{"compound": "a-InZnO (In:Zn = 1:1)", "system": "interstitial H (charge 0; as H on metal; nearest metals Zn at 1.8 Å, Zn at 1.8 Å, In at 3.6 Å, In at 3.6 Å and Zn at 3.6 Å)", "method": "HSE06 on r2SCAN geometries", "remark": "not checked against measurements; a learned potential made the glass; this form is never the stable one in HSE06", "standard deviation of the full EPR spectrum due to In, Ga and H hyperfine splittings [mT]": 16.8, "standard deviation of the complete electron paramagnetic resonance line shape from hyperfine coupling to all indium, gallium and hydrogen nuclei but the single largest contributor [mT]": 3.5, "fractional spin participation ratio in a supercell of approximately 160 atoms": 0.036}
{"compound": "low-density a-InGaZnO4 (ρ = 5.24 g/cm³)", "system": "O vacancy holding one H (charge 0; as H on metal; the missing O was bonded to 1 In, 1 Ga and 1 Zn; nearest metals Zn at 2.1 Å, Ga at 2.2 Å, In at 2.3 Å, Zn at 2.8 Å and In at 3.0 Å)", "method": "r2SCAN", "remark": "not checked against measurements; a learned potential made the glass; this form is never the stable one in HSE06", "standard deviation of the full EPR spectrum due to In, Ga and H hyperfine splittings [mT]": 682.8, "standard deviation of the complete electron paramagnetic resonance line shape from hyperfine coupling to all indium, gallium and hydrogen nuclei but the single largest contributor [mT]": 10.5, "fractional spin participation ratio in a supercell of approximately 170 atoms": 0.026}
{"compound": "amorphous In-Zn oxide (In:Zn = 1:5)", "system": "O vacancy (charge +1; the missing O was bonded to 3 In; nearest metals In at 1.9 Å, In at 2.2 Å, In at 2.9 Å, Zn at 3.1 Å and Zn at 3.2 Å)", "method": "r2SCAN", "remark": "not checked against measurements; a learned potential made the glass; it may ionize in a larger cell; this form is never the stable one in HSE06", "standard deviation of the full EPR spectrum due to In, Ga and H hyperfine splittings [mT]": 212.5, "standard deviation of the complete electron paramagnetic resonance line shape from hyperfine coupling to all indium, gallium and hydrogen nuclei but the single largest contributor [mT]": 102.2, "fractional spin participation ratio in a supercell of approximately 150 atoms": 0.077}
{"compound": "amorphous Ga-Zn oxide (Ga:Zn = 5:1)", "system": "O vacancy holding one H (charge 0; as H on metal; the missing O was bonded to 3 Ga; nearest metals Ga at 1.8 Å, Ga at 1.9 Å, Ga at 2.8 Å, Ga at 2.9 Å and Zn at 3.4 Å)", "method": "LAK on r2SCAN geometries", "remark": "not checked against measurements; a learned potential made the glass; the structure isn't a minimum in HSE06; this form is never the stable one in HSE06", "standard deviation of the full EPR spectrum due to In, Ga and H hyperfine splittings [mT]": 77.9, "standard deviation of the complete electron paramagnetic resonance line shape from hyperfine coupling to all indium, gallium and hydrogen nuclei but the single largest contributor [mT]": 14.3, "fractional spin participation ratio in a supercell of approximately 170 atoms": 0.043}
{"compound": "a-InGaO (In:Ga = 1:1)", "system": "O vacancy (charge +1; the missing O was bonded to 1 In and 2 Ga; nearest metals Ga at 1.8 Å, Ga at 1.9 Å, In at 2.3 Å, In at 3.5 Å and Ga at 3.6 Å)", "method": "r2SCAN", "remark": "not checked against measurements; a learned potential made the glass; this form is never the stable one in HSE06", "standard deviation of the full EPR spectrum due to In, Ga and H hyperfine splittings [mT]": 48.5, "standard deviation of the complete electron paramagnetic resonance line shape from hyperfine coupling to all indium, gallium and hydrogen nuclei but the single largest contributor [mT]": 22.3, "fractional spin participation ratio in a supercell of approximately 180 atoms": 0.050}
{"compound": "non-crystalline In–Ga–Zn oxide with [In]:[Ga]:[Zn] = 2:1:2", "system": "O vacancy (charge +1)", "method": "HSE06 on r2SCAN geometries", "remark": "not checked against measurements; a learned potential made the glass; such forms are almost never the stable ones; some sites may ionize in a larger cell; some sites aren't minima in HSE06", "rms width of the whole ESR spectrum from In, Ga and H hyperfine splittings (mean of 24 sites) [mT]": 150.2, "narrowest overall EPR linewidth (standard deviation) from In, Ga and H hyperfine interactions across 24 sites [mT]": 24.5, "rms width of the whole ESR spectrum from In, Ga and H hyperfine splittings (largest of 24 sites) [mT]": 529.7, "SD (1σ) of the rms width of the whole EPR hyperfine pattern (In, Ga and H nuclei, 24 sites) [mT]": 150.4}
{"compound": "a-GaZnO (Ga:Zn = 1:1)", "system": "O vacancy (charge +1; the missing O was bonded to 2 Ga and 1 Zn; nearest metals Ga at 1.7 Å, Ga at 1.9 Å, Zn at 2.6 Å, Zn at 2.8 Å and Ga at 3.3 Å)", "method": "HSE06 on r2SCAN geometries", "remark": "not checked against measurements; a learned potential made the glass; it may ionize in a larger cell; this form is never the stable one in HSE06", "standard deviation of the full EPR spectrum due to In, Ga and H hyperfine splittings [mT]": 59.5, "standard deviation of the complete electron paramagnetic resonance line shape from hyperfine coupling to all indium, gallium and hydrogen nuclei but the single largest contributor [mT]": 9.7, "fractional spin participation ratio in a supercell of approximately 160 atoms": 0.043}
{"compound": "amorphous In-Ga-Zn oxide (In:Ga:Zn = 1:2:1)", "system": "O vacancy (charge +1; the missing O was bonded to 1 In, 2 Ga and 1 Zn; nearest metals Ga at 1.8 Å, In at 1.9 Å, Ga at 2.5 Å, Zn at 2.6 Å and Ga at 3.8 Å)", "method": "LAK on r2SCAN geometries", "remark": "not checked against measurements; a learned potential made the glass; this form is never the stable one in HSE06", "standard deviation of the full EPR spectrum due to In, Ga and H hyperfine splittings [mT]": 111.0, "standard deviation of the complete electron paramagnetic resonance line shape from hyperfine coupling to all indium, gallium and hydrogen nuclei but the single largest contributor [mT]": 63.4, "fractional spin participation ratio in a supercell of approximately 170 atoms": 0.050}
{"compound": "non-crystalline In–Ga–Zn oxide with [In]:[Ga]:[Zn] = 1:1:2", "system": "interstitial H (charge 0; as H on metal; nearest metals Zn at 1.7 Å, In at 1.8 Å, Zn at 2.7 Å, Ga at 3.3 Å and In at 3.4 Å)", "method": "LAK on r2SCAN geometries", "remark": "not checked against measurements; a learned potential made the glass; the structure isn't a minimum in HSE06; this form is never the stable one in HSE06", "standard deviation of the full EPR spectrum due to In, Ga and H hyperfine splittings [mT]": 21.5, "standard deviation of the complete electron paramagnetic resonance line shape from hyperfine coupling to all indium, gallium and hydrogen nuclei but the single largest contributor [mT]": 16.0, "fractional spin participation ratio in a supercell of approximately 160 atoms": 0.071}
{"compound": "a-GaZnO (Ga:Zn = 1:2)", "system": "O vacancy holding one H (charge 0; as H on metal; the missing O was bonded to 2 Ga and 2 Zn; nearest metals Ga at 1.8 Å, Zn at 2.6 Å, Zn at 2.8 Å, Zn at 3.3 Å and Ga at 3.4 Å)", "method": "r2SCAN", "remark": "not checked against measurements; a learned potential made the glass; this form is never the stable one in HSE06", "standard deviation of the full EPR spectrum due to In, Ga and H hyperfine splittings [mT]": 57.1, "standard deviation of the complete electron paramagnetic resonance line shape from hyperfine coupling to all indium, gallium and hydrogen nuclei but the single largest contributor [mT]": 0.3, "fractional spin participation ratio in a supercell of approximately 160 atoms": 0.048}
{"compound": "non-crystalline In–Ga–Zn oxide with [In]:[Ga]:[Zn] = 2:3:1", "system": "O vacancy (charge +1; the missing O was bonded to 1 In and 2 Ga; nearest metals Ga at 1.9 Å, In at 2.6 Å, Ga at 2.8 Å, In at 3.2 Å and Ga at 3.5 Å)", "method": "LAK on r2SCAN geometries", "remark": "not checked against measurements; a learned potential made the glass; it may ionize in a larger cell; this form is never the stable one in HSE06", "standard deviation of the full EPR spectrum due to In, Ga and H hyperfine splittings [mT]": 91.0, "standard deviation of the complete electron paramagnetic resonance line shape from hyperfine coupling to all indium, gallium and hydrogen nuclei but the single largest contributor [mT]": 39.6, "fractional spin participation ratio in a supercell of approximately 170 atoms": 0.051}
{"compound": "amorphous In-Ga oxide (In:Ga = 1:5)", "system": "interstitial H (charge 0; as H on metal; nearest metals Ga at 2.2 Å, Ga at 2.9 Å, In at 3.1 Å, Ga at 3.3 Å and Ga at 3.3 Å)", "method": "HSE06 on r2SCAN geometries", "remark": "not checked against measurements; a learned potential made the glass; the structure isn't a minimum in HSE06; this form is never the stable one in HSE06", "standard deviation of the full EPR spectrum due to In, Ga and H hyperfine splittings [mT]": 24.7, "standard deviation of the complete electron paramagnetic resonance line shape from hyperfine coupling to all indium, gallium and hydrogen nuclei but the single largest contributor [mT]": 5.4, "fractional spin participation ratio in a supercell of approximately 180 atoms": 0.013}
{"compound": "amorphous In-Zn oxide (In:Zn = 1:3)", "system": "interstitial H (charge 0; as H on metal; nearest metals Zn at 1.7 Å, Zn at 2.1 Å, Zn at 2.8 Å, Zn at 3.0 Å and Zn at 3.1 Å)", "method": "HSE06 on r2SCAN geometries", "remark": "not checked against measurements; a learned potential made the glass; the structure isn't a minimum in HSE06; this form is never the stable one in HSE06", "standard deviation of the full EPR spectrum due to In, Ga and H hyperfine splittings [mT]": 17.8, "standard deviation of the complete electron paramagnetic resonance line shape from hyperfine coupling to all indium, gallium and hydrogen nuclei but the single largest contributor [mT]": 4.0, "fractional spin participation ratio in a supercell of approximately 150 atoms": 0.038}
{"compound": "a-Ga2O3", "system": "interstitial H (charge 0; as H on metal; nearest metals Ga at 1.8 Å, Ga at 1.9 Å, Ga at 2.4 Å, Ga at 2.9 Å and Ga at 3.0 Å)", "method": "LAK on r2SCAN geometries", "remark": "not checked against measurements; a learned potential made the glass; the structure isn't a minimum in HSE06; this form is never the stable one in HSE06", "standard deviation of the full EPR spectrum due to In, Ga and H hyperfine splittings [mT]": 16.5, "standard deviation of the complete electron paramagnetic resonance line shape from hyperfine coupling to all indium, gallium and hydrogen nuclei but the single largest contributor [mT]": 6.0, "fractional spin participation ratio in a supercell of approximately 180 atoms": 0.028}
{"compound": "non-crystalline In–Ga–Zn oxide with [In]:[Ga]:[Zn] = 2:1:1", "system": "O vacancy (charge +1; the missing O was bonded to 1 In, 1 Ga and 1 Zn; nearest metals Ga at 1.8 Å, In at 2.3 Å, Zn at 2.6 Å, Ga at 3.4 Å and Zn at 3.5 Å)", "method": "LAK on r2SCAN geometries", "remark": "not checked against measurements; a learned potential made the glass; it may ionize in a larger cell; this form is never the stable one in HSE06", "standard deviation of the full EPR spectrum due to In, Ga and H hyperfine splittings [mT]": 87.5, "standard deviation of the complete electron paramagnetic resonance line shape from hyperfine coupling to all indium, gallium and hydrogen nuclei but the single largest contributor [mT]": 44.3, "fractional spin participation ratio in a supercell of approximately 170 atoms": 0.045}
{"compound": "non-crystalline In–Ga–Zn oxide with [In]:[Ga]:[Zn] = 5:1:6", "system": "O vacancy holding one H (charge 0; as H on metal; the missing O was bonded to 2 In and 2 Zn; nearest metals In at 1.8 Å, In at 2.0 Å, In at 2.5 Å, Zn at 2.5 Å and Zn at 2.8 Å)", "method": "LAK on r2SCAN geometries", "remark": "not checked against measurements; a learned potential made the glass; it may ionize in a larger cell; this form is never the stable one in HSE06", "standard deviation of the full EPR spectrum due to In, Ga and H hyperfine splittings [mT]": 280.6, "standard deviation of the complete electron paramagnetic resonance line shape from hyperfine coupling to all indium, gallium and hydrogen nuclei but the single largest contributor [mT]": 76.2, "fractional spin participation ratio in a supercell of approximately 160 atoms": 0.067}
{"compound": "non-crystalline In–Ga–Zn oxide with [In]:[Ga]:[Zn] = 1:3:2", "system": "O vacancy holding one H (charge 0; as H on metal; the missing O was bonded to 3 Ga; nearest metals Ga at 1.9 Å, Ga at 1.9 Å, Ga at 2.0 Å, Ga at 3.3 Å and Ga at 3.3 Å)", "method": "r2SCAN", "remark": "not checked against measurements; a learned potential made the glass; it may ionize in a larger cell; this form is never the stable one in HSE06", "standard deviation of the full EPR spectrum due to In, Ga and H hyperfine splittings [mT]": 148.1, "standard deviation of the complete electron paramagnetic resonance line shape from hyperfine coupling to all indium, gallium and hydrogen nuclei but the single largest contributor [mT]": 35.5, "fractional spin participation ratio in a supercell of approximately 170 atoms": 0.026}
{"compound": "non-crystalline In–Ga–Zn oxide with [In]:[Ga]:[Zn] = 2:1:3", "system": "O vacancy (charge +1; the missing O was bonded to 2 In and 2 Zn; nearest metals Zn at 2.0 Å, In at 2.1 Å, In at 2.4 Å, Zn at 2.8 Å and In at 3.4 Å)", "method": "r2SCAN", "remark": "not checked against measurements; a learned potential made the glass; it may ionize in a larger cell; this form is never the stable one in HSE06", "standard deviation of the full EPR spectrum due to In, Ga and H hyperfine splittings [mT]": 394.5, "standard deviation of the complete electron paramagnetic resonance line shape from hyperfine coupling to all indium, gallium and hydrogen nuclei but the single largest contributor [mT]": 28.3, "fractional spin participation ratio in a supercell of approximately 160 atoms": 0.057}
{"compound": "a-GaZnO (Ga:Zn = 2:1)", "system": "O vacancy (charge +1; the missing O was bonded to 3 Ga; nearest metals Ga at 1.6 Å, Ga at 1.8 Å, Ga at 1.9 Å, Ga at 3.3 Å and Zn at 3.5 Å)", "method": "HSE06 on r2SCAN geometries", "remark": "not checked against measurements; a learned potential made the glass; it may ionize in a larger cell; this form is never the stable one in HSE06", "standard deviation of the full EPR spectrum due to In, Ga and H hyperfine splittings [mT]": 63.3, "standard deviation of the complete electron paramagnetic resonance line shape from hyperfine coupling to all indium, gallium and hydrogen nuclei but the single largest contributor [mT]": 23.5, "fractional spin participation ratio in a supercell of approximately 170 atoms": 0.052}
{"compound": "non-crystalline In–Ga–Zn oxide with [In]:[Ga]:[Zn] = 3:1:1", "system": "O vacancy (charge +1; the missing O was bonded to 2 In, 1 Ga and 1 Zn; nearest metals Ga at 1.9 Å, In at 2.4 Å, In at 2.5 Å, Zn at 2.5 Å and In at 3.6 Å)", "method": "LAK on r2SCAN geometries", "remark": "not checked against measurements; a learned potential made the glass; it may ionize in a larger cell; this form is never the stable one in HSE06", "standard deviation of the full EPR spectrum due to In, Ga and H hyperfine splittings [mT]": 79.1, "standard deviation of the complete electron paramagnetic resonance line shape from hyperfine coupling to all indium, gallium and hydrogen nuclei but the single largest contributor [mT]": 45.0, "fractional spin participation ratio in a supercell of approximately 170 atoms": 0.065}
{"compound": "a-InZnO (In:Zn = 1:2)", "system": "O vacancy (charge +1; the missing O was bonded to 2 In and 1 Zn; nearest metals Zn at 1.7 Å, In at 1.8 Å, In at 2.3 Å, In at 3.3 Å and Zn at 3.6 Å)", "method": "HSE06 on r2SCAN geometries", "remark": "not checked against measurements; a learned potential made the glass; this form is never the stable one in HSE06", "standard deviation of the full EPR spectrum due to In, Ga and H hyperfine splittings [mT]": 247.9, "standard deviation of the complete electron paramagnetic resonance line shape from hyperfine coupling to all indium, gallium and hydrogen nuclei but the single largest contributor [mT]": 6.8, "fractional spin participation ratio in a supercell of approximately 160 atoms": 0.056}
{"compound": "amorphous In-Ga-Zn oxide (In:Ga:Zn = 1:4:1)", "system": "interstitial H (charge 0; as H on metal; nearest metals Zn at 2.0 Å, Ga at 2.1 Å, Ga at 2.6 Å, Ga at 2.9 Å and Ga at 3.2 Å)", "method": "LAK on r2SCAN geometries", "remark": "not checked against measurements; a learned potential made the glass; this form is never the stable one in HSE06", "standard deviation of the full EPR spectrum due to In, Ga and H hyperfine splittings [mT]": 20.8, "standard deviation of the complete electron paramagnetic resonance line shape from hyperfine coupling to all indium, gallium and hydrogen nuclei but the single largest contributor [mT]": 4.2, "fractional spin participation ratio in a supercell of approximately 170 atoms": 0.025}
{"compound": "a-InZnO (In:Zn = 2:1)", "system": "O vacancy (charge +1; the missing O was bonded to 3 In; nearest metals In at 1.8 Å, In at 2.3 Å, In at 3.4 Å, In at 3.6 Å and In at 3.7 Å)", "method": "r2SCAN", "remark": "not checked against measurements; a learned potential made the glass; it may ionize in a larger cell; this form is never the stable one in HSE06", "standard deviation of the full EPR spectrum due to In, Ga and H hyperfine splittings [mT]": 367.2, "standard deviation of the complete electron paramagnetic resonance line shape from hyperfine coupling to all indium, gallium and hydrogen nuclei but the single largest contributor [mT]": 69.7, "fractional spin participation ratio in a supercell of approximately 170 atoms": 0.055}
{"compound": "non-crystalline In–Ga–Zn oxide with [In]:[Ga]:[Zn] = 1:3:6", "system": "O vacancy (charge +1; the missing O was bonded to 1 Ga and 3 Zn; nearest metals Ga at 1.8 Å, Zn at 1.9 Å, Zn at 2.3 Å, Zn at 2.7 Å and Zn at 3.0 Å)", "method": "HSE06 on r2SCAN geometries", "remark": "not checked against measurements; a learned potential made the glass; this form is never the stable one in HSE06", "standard deviation of the full EPR spectrum due to In, Ga and H hyperfine splittings [mT]": 43.9, "standard deviation of the complete electron paramagnetic resonance line shape from hyperfine coupling to all indium, gallium and hydrogen nuclei but the single largest contributor [mT]": 7.1, "fractional spin participation ratio in a supercell of approximately 150 atoms": 0.051}
{"compound": "non-crystalline In–Ga–Zn oxide with [In]:[Ga]:[Zn] = 3:1:2", "system": "O vacancy (charge +1; the missing O was bonded to 1 In, 1 Ga and 2 Zn; nearest metals Ga at 1.8 Å, In at 2.0 Å, Zn at 2.6 Å, Zn at 2.8 Å and Zn at 2.9 Å)", "method": "HSE06 on r2SCAN geometries", "remark": "not checked against measurements; a learned potential made the glass; the structure isn't a minimum in HSE06; this form is never the stable one in HSE06", "standard deviation of the full EPR spectrum due to In, Ga and H hyperfine splittings [mT]": 108.3, "standard deviation of the complete electron paramagnetic resonance line shape from hyperfine coupling to all indium, gallium and hydrogen nuclei but the single largest contributor [mT]": 54.7, "fractional spin participation ratio in a supercell of approximately 170 atoms": 0.045}
{"compound": "amorphous In-Ga-Zn oxide (In:Ga:Zn = 1:1:4)", "system": "O vacancy holding one H (charge 0; as H on metal; the missing O was bonded to 4 Zn; nearest metals Zn at 1.5 Å, Zn at 2.3 Å, Zn at 2.9 Å, Zn at 3.1 Å and Zn at 3.2 Å)", "method": "HSE06 on r2SCAN geometries", "remark": "not checked against measurements; a learned potential made the glass; it may ionize in a larger cell; this form is never the stable one in HSE06", "standard deviation of the full EPR spectrum due to In, Ga and H hyperfine splittings [mT]": 5.7, "standard deviation of the complete electron paramagnetic resonance line shape from hyperfine coupling to all indium, gallium and hydrogen nuclei but the single largest contributor [mT]": 4.8, "fractional spin participation ratio in a supercell of approximately 160 atoms": 0.043}
{"compound": "non-crystalline In–Ga–Zn oxide with [In]:[Ga]:[Zn] = 3:2:1", "system": "O vacancy (charge +1; the missing O was bonded to 3 In and 1 Ga; nearest metals Ga at 1.5 Å, In at 1.9 Å, In at 2.3 Å, In at 2.9 Å and Ga at 3.7 Å)", "method": "LAK on r2SCAN geometries", "remark": "not checked against measurements; a learned potential made the glass; this form is never the stable one in HSE06", "standard deviation of the full EPR spectrum due to In, Ga and H hyperfine splittings [mT]": 86.8, "standard deviation of the complete electron paramagnetic resonance line shape from hyperfine coupling to all indium, gallium and hydrogen nuclei but the single largest contributor [mT]": 38.5, "fractional spin participation ratio in a supercell of approximately 170 atoms": 0.056}
{"compound": "a-GaZnO (Ga:Zn = 1:5)", "system": "O vacancy (charge +1; the missing O was bonded to 4 Zn; nearest metals Zn at 1.5 Å, Zn at 2.0 Å, Zn at 2.0 Å, Zn at 2.9 Å and Zn at 3.5 Å)", "method": "LAK on r2SCAN geometries", "remark": "not checked against measurements; a learned potential made the glass; this form is never the stable one in HSE06", "standard deviation of the full EPR spectrum due to In, Ga and H hyperfine splittings [mT]": 0.3, "standard deviation of the complete electron paramagnetic resonance line shape from hyperfine coupling to all indium, gallium and hydrogen nuclei but the single largest contributor [mT]": 0.2, "fractional spin participation ratio in a supercell of approximately 150 atoms": 0.085}
{"compound": "non-crystalline In–Ga–Zn oxide with [In]:[Ga]:[Zn] = 4:2:3", "system": "interstitial H (charge 0; as H on metal; nearest metals Zn at 1.8 Å, In at 2.0 Å, Zn at 3.1 Å, In at 3.1 Å and Zn at 3.1 Å)", "method": "LAK on r2SCAN geometries", "remark": "not checked against measurements; a learned potential made the glass; the structure isn't a minimum in HSE06; this form is never the stable one in HSE06", "standard deviation of the full EPR spectrum due to In, Ga and H hyperfine splittings [mT]": 15.7, "standard deviation of the complete electron paramagnetic resonance line shape from hyperfine coupling to all indium, gallium and hydrogen nuclei but the single largest contributor [mT]": 12.0, "fractional spin participation ratio in a supercell of approximately 170 atoms": 0.045}
{"compound": "a-InGaO (In:Ga = 2:1)", "system": "O vacancy (charge +1; the missing O was bonded to 1 In and 2 Ga; nearest metals Ga at 1.8 Å, Ga at 2.1 Å, In at 2.3 Å, In at 3.1 Å and In at 3.5 Å)", "method": "r2SCAN", "remark": "not checked against measurements; a learned potential made the glass; it may ionize in a larger cell; this form is never the stable one in HSE06", "standard deviation of the full EPR spectrum due to In, Ga and H hyperfine splittings [mT]": 109.8, "standard deviation of the complete electron paramagnetic resonance line shape from hyperfine coupling to all indium, gallium and hydrogen nuclei but the single largest contributor [mT]": 62.2, "fractional spin participation ratio in a supercell of approximately 180 atoms": 0.048}